Simulation summary

dimer-reconstructed Ge(100)-(2×1) surface with each dimer atom capped by one Cl, etch step (*Ge)2(*GeCl)GeCl + Cl(g) → (*Ge)(*GeCl)GeCl2 + *Ge• (Cl• breaking the Ge-Ge back bond), 1.28 nm² cell; HSE06-D3(BJ)//r2SCAN+rVV10 (remark: not checked against measurements; its electronic state is in doubt; without the halogen atom's spin-orbit coupling); E_rxn at the lowest-energy site found, separated reactants → product -1.37 eV
AlN, Fe_Al center, neutral, 5 unpaired electrons, averaged over directions; r2SCAN + T-matrix and Boltzmann transport (remark: this method missed its lab check; leaves out scattering by the defect's spin or reorientation); n_defect for a 10% reduction in κ_L at 300 K 8.9e+18 cm^-3; n_defect for a 50% reduction in κ_L at 300 K 1.5e+20 cm^-3
Si(100)-(2×1) with one NH2 and one H coadsorbed on each dimer in a non-alternating arrangement along the row, Cl atom (bonded to Si of the surface; accepting an H bond from N) of reacted SiH2Cl2 (split into ClH4NSi (with NH2 from the slab, with no bond to the surface) and Cl (on Si)), coverage 0.85 per nm²; HSE06 ΔSCF on r2SCAN+rVV10 geometries (remark: not checked against measurements; other products may be lower); Cl 2p3/2 BE shift (reference: Cl attached to Si in SiH2Cl2 vapor) -3.02 eV
polar orthorhombic (Pca21) ZrO2 with Ge on 6.25% of the cation sites, clamped to the polar phase's (001) plane at +3% biaxial strain, in its own lowest orientation, one quasi-random Zr30Ge2O64 cell; HSE06 on r2SCAN+rVV10 geometries (remark: not checked against measurements); theoretical bandgap energy (counting any defect levels) 5.5 eV
an isolated pair of neutral F and Al atoms, lowest electronic state found, spin-unrestricted; scalar-relativistic r2SCAN (remark: spin-contaminated, so the true ground state's may differ); number of spin-up minus spin-down electrons with the atoms 0.1 Å apart 2
amorphous SiO2 with 4.1 OH per nm², etch step (*O)2Si(OH)2 + H2O(g) → (*O)Si(OH)3 + *OH (H2O breaking the Si-O back bond, with a neighbouring group of the surface as the proton's relay), at a site where one Si atom starts bonded to O at 1.60, O at 1.63, O at 1.64, O at 1.64 Å, 1.45 nm² cell; ωB97M-V//r2SCAN+rVV10 (remark: not checked against measurements; one patch of a glass that a learned potential made; one site of one small amorphous model; the surface is metastable, as it has a lower form); binding energy of the reactant on the surface before reaction (negative if bound) -0.63 eV; reaction energy with the separated reactants as the zero of energy -0.18 eV; E_rxn at the lowest-energy site found, separated reactants → product -0.44 eV
the aqueous cleavage of the Si-N bond of Si(NH2)3-N(CH3)SiH3 (a cluster model of SiCN) by F⁻, 3 further explicit waters, etchant at 1 mol/L, associative path; r2SCAN-D4/SMD//B3LYP-D4 (remark: this method missed its lab check); free energy of the product complex with respect to the isolated reactants at 25 °C -4.5 kJ/mol
gas-phase dissociation AlH(OSiMe3) → Al(OSiMe3) + H; ωB97M-V//ωB97X-D3(BJ) (remark: not checked against measurements); BDE(0 K) 1.28 eV
gas-phase reaction MoCl5 + Si(OH)2(OSiH3)2 → Mo(OSi(OH)(OSiH3)2)Cl4 + HCl, second reactant: a molecular model of a geminal silanol; surface modeled: silica; transition-state theory with Eckart tunneling on ωB97M-V//ωB97X-D3(BJ) (remark: not checked against measurements); log10(k_∞/cm³ molecule⁻¹ s⁻¹) at 100 °C -16.8; log10(k_∞/cm³ molecule⁻¹ s⁻¹) at 200 °C -16.8; log10(k_∞/cm³ molecule⁻¹ s⁻¹) at 300 °C -16.8; log10(k_∞/cm³ molecule⁻¹ s⁻¹) at 400 °C -16.8
amorphous Si2N2O (1.7 NH2/nm², 3.4 OH/nm², 3.4 NH/nm²), reaction O-H* + MoOCl4 → O-MoCl4(OH)*, 1.18 nm² cell; optB88-vdW//r2SCAN+rVV10 (remark: not checked against measurements; its edge-sharing tetrahedra may be unusually reactive; one patch of a glass that a learned potential made; the product is barely a minimum; the slab has a lower form); reaction energy with the products still adsorbed, referenced to the separated reactants -0.53 eV
wurtzite GaN [P63mc], Cu on Ga's site, charge -1, 1 unpaired electron, no free-carrier scattering, averaged over directions; r2SCAN + T-matrix and Boltzmann transport (remark: this method missed its lab check on dopants that give free carriers; the defect's scattering is probably a little low; leaves out scattering by the defect's spin or reorientation; rough, as it's largely extrapolated to long waves); lattice thermal conductivity (LTC) with 1 × 10^21 defects/cm^3 at T = 300 K 19.5 W/(m K)
aqueous reaction with reactants HF and GeF3(GeH3) and products GeF4 and GeH4, undissociated molecules at 1 mol/L in pure water, no explicit solvent; ωB97M-V/C-PCM//B3LYP-D4 (remark: checked against only a few measurements); Gibbs free energy of reaction at 25 °C 25.0 kJ/mol
equilibrium in water between reactants [Sb(OH)4]⁻ + H3PO4 and products [Sb(HPO4)(OH)2(H2O)]⁻ + H2O, ligand, in any protonation state: phosphate; ωB97M-V/C-PCM//B3LYP-D4 with no outer waters (remark: not checked against measurements, and ωB97M-V/SMD's mean absolute error on binding constants is 8.1 log units); log10(K_eq) at T = 25 °C 12.9
polar orthorhombic (Pca21) Hf0.5Zr0.5O2 with Ce on 6.25% of the cation sites, stress-free, one quasi-random Hf15Zr15Ce2O64 cell, uniform polarization reversal through the tetragonal structure; GGA-PBEsol (remark: the same calculation in r2SCAN+rVV10 missed its lab check; real films switch at far lower fields); ideal coercive field from the steepest point of the switching energy profile, forward 11.7 MV/cm; intrinsic coercive field from max. dE/dP along the path, backward switching 11.4 MV/cm
amorphous Si3N4 bearing 4.3 NH2 groups and 4.3 NH groups per square nanometer, N atom (bonded to 2 C and Zr; one of 2 alike) of intact adsorbed ZrCp(NMe2)3, coverage 0.86 per nm²; r2SCAN ΔSCF on r2SCAN+rVV10 geometries (remark: its lab check passed, but had no case like this; one small patch, and a learned potential made the glass; the surface is metastable, as it has a lower form; partly dissociated, with a bond stretched by over 18%; a bond of the surface opens); N 1s XPS binding energy referred to the vacuum level of the surface before adsorption and calibrated to a single measured peak 402.34 eV; ΔBE(N 1s) vs. the substrate peak 1.32 eV; N 1s XPS shift due to initial-state effects, measured from the substrate's own peak 1.31 eV; core-hole screening contribution to the N 1s BE shift relative to the substrate signal 0.01 eV
InGaZnO4 in the amorphous state, Zn atom (with a share of the trapped electrons; neighbours O at 2.01 and 2.12 Å; nearest metal Zn at 2.44 Å; 1.78 Å from the defect) at an O vacancy (charge 0; the missing O was bonded to 1 Ga and 2 Zn; nearest metals Zn at 1.8 Å, Zn at 2.4 Å, Ga at 3.5 Å, Zn at 3.6 Å and Zn at 3.6 Å); LAK on r2SCAN geometries (remark: such values missed their lab check; a learned potential made the glass; it may ionize in a larger cell; includes a lasting rearrangement of the glass); C_Q (e²qQ/h) of ⁶⁷Zn 36.1 MHz; asymmetry parameter η of the electric field gradient tensor 0.69
thermal ALD of RhAl on Al/Rh-terminated RhAl(110) from Rh(C2H4)2Cp, then Al(CH3CH(CH2)CH3)3, doses: 10 Pa for 2 s then 100 Pa for 10 s, with 5 s purges; a mean-field microkinetic model on optB88-vdW//rev-vdW-DF2 (worse than guessing on published processes) (remark: this model missed its lab check; the model has no sink for the precursor's carbon, so any that stays limits growth; no growth of RhAl, with solid C favoured; that may be false, as this functional puts deposition too far uphill; the co-reactant alone keeps depositing its own metal; not yet steady); net Al atom uptake per ALD cycle at 200 °C 0.16 atoms/nm²; net Rh atom uptake per ALD cycle at 200 °C 0.00 atoms/nm²
GeS2 in the amorphous state; r2SCAN+rVV10 (remark: a learned potential made the glass); specific mass 2.77 g/cm^3
HCl adsorbate on a clean TiN(100) substrate, coverage 0.86 per nm², reacted: split into Cl (on Ti) and H (on Ti), 1 Cl-H bond opened; r2SCAN+rVV10; shortest Cl-Ti bond length between adsorbate and surface 2.33 Å; shortest H-Ti bond length between adsorbate and surface 1.75 Å
HF-induced Si–Si bond breaking in water at a Si(OH)F-Si edge position of the H-passivated Si10 cage mimicking Si(100), 3 further explicit waters, etchant at 1 mol/L, associative path; r2SCAN-D4/SMD//B3LYP-D4 (remark: this method missed its lab check); activation free energy at 25 °C (largest rise from the reactants or any earlier minimum) 53.0 kJ/mol; log10 k (Eyring, per bond, k in s⁻¹, 25 °C, 1 M etchant) 3.5
reaction H2O* + O* → 2 OH* on Al-terminated γ-TiAl(110); optB88-vdW//rev-vdW-DF2 (remark: the same calculation in rev-vdW-DF2 missed its lab check; the top lies below the separated reactants or products); activation barrier with respect to the separately adsorbed reactants -0.07 eV
Cl on O's site in amorphous In-Ga-Zn oxide (In:Ga:Zn = 5:1:3), at an O site originally bonded to Zn at 1.99 Å, In at 2.05 Å, In at 2.09 Å; HISS (remark: a learned potential made the glass; not checked against measurements; one site in one model); reaction energy for filling the oxygen vacancy with ½Cl2 (charge state 0 → +1, Fermi level at the CBM, negative if favorable) -1.81 eV; reaction energy for filling the oxygen vacancy with ½Cl2 (charge state +2 → +1, Fermi level at the CBM, negative if favorable) -2.65 eV
NiAs-type BiPt, averaged over orientations, single crystal with fully diffuse surfaces; RPBE + a Boltzmann size-effect model (remark: not checked against measurements; its bulk resistivity comes from a calculation that missed its lab check); 295 K resistivity of a square nanowire, 5 nm × 5 nm cross-section 33.4 μΩ cm; 295 K resistivity of a square nanowire, 10 nm × 10 nm cross-section 22.8 μΩ cm; 295 K resistivity of a square nanowire, 20 nm × 20 nm cross-section 17.5 μΩ cm; 295 K resistivity of a square nanowire, 50 nm × 50 nm cross-section 14.5 μΩ cm
gaseous WCl5(NCMe)⁺, singlet, cation of: (acetonitrile)pentachlorotungsten; ωB97X-D3(BJ); θ_max(Cl–W–N) 180 °
the reaction AlBr* + H* → Al* + HBr* on Al-terminated Al3Ta(110); harmonic transition-state theory on RPBE//rev-vdW-DF2 (remark: only an estimate, as no saddle converged); log10(k_rev/s⁻¹) at 300 °C, per site at unit coverages 11.9
amorphous In-Ga-Zn oxide (In:Ga:Zn = 3:1:2), H atom (neighbours Zn at 1.73 Å (which has 4 O), In at 1.87 Å (5 O); nearest O at 2.36 and 2.39 Å) at interstitial H (charge 0; as H on metal; nearest metals Zn at 1.7 Å, In at 1.9 Å, In at 2.8 Å, Zn at 2.9 Å and Zn at 3.0 Å); HSE06 on r2SCAN geometries (remark: a learned potential made the glass; the structure isn't a minimum in HSE06; this form is never the stable one in HSE06); isotropic ¹H HFCC 505 MHz; principal hyperfine parameter A_ii of ¹H (smallest in magnitude) 502 MHz; principal value of A(¹H) with the second-largest magnitude 504 MHz; principal hyperfine parameter A_ii of ¹H (largest in magnitude) 508 MHz
dissociative (e,2e) reaction of gas-phase IrF leading to F⁺ and atomic Ir; r2SCAN-D4//ωB97X-D3(BJ) (remark: not checked against measurements; includes a large, rough spin-orbit shift); 0 K thermochemical limit for the reaction 21.84 eV
clean Ru(0001), band of the symmetric B-Cl stretch of Cl bonded to B and Ru (mixed with the motion of the slab's own bonds; skeletal bend at Ru bonded to B, Cl and 9 Ru; one mode per cell) at the reacting site after the step BCl3 → BCl2* + Cl*, 1.0 nm² cell; r2SCAN+rVV10 (remark: not checked against measurements; the product may have lower forms); absolute IR intensity A per cell (E-field perpendicular to the surface) 2.6 km/mol
Hdmap adsorbed on Ni-terminated δ-Ni2Si(100) (axes b < a < c), Hdmap: 1-dimethylamino-2-propanol; detailed balance with unit sticking on r2SCAN+rVV10//rev-vdW-DF2 (remark: the same calculation in rev-vdW-DF2 missed its lab check on binding energies); log10 k_des(200 °C) in s⁻¹ -2.7; log10 k_des(300 °C) in s⁻¹ 1.0; log10 k_des(400 °C) in s⁻¹ 3.5
wurtzite ZnO alloyed with Mg at 66.7% of the cation sites, (0001) film at +1% biaxial strain, one quasi-random Mg32Zn16O48 cell, single domain; LDA (remark: not checked against measurements); piezoelectric stress constant e33 1.98 C/m2; piezoelectric stress constant e31 -0.69 C/m2; piezoelectric stress constant e15 -0.40 C/m2; effective e31 of a clamped film -2.28 C/m2
W [Im-3m, No. 229], Al_W center; PBEsol + defect scattering theory (remark: spin-orbit coupling would change it); specific residual resistivity (dilute limit) 6.63 μΩ cm per at.%
gaseous Ga(tBu)3, name: tris(tert-butyl)gallium; ωB97M-V//ωB97X-D3(BJ); cation relaxation energy (E_relaxed − E_neutral geometry) -0.79 eV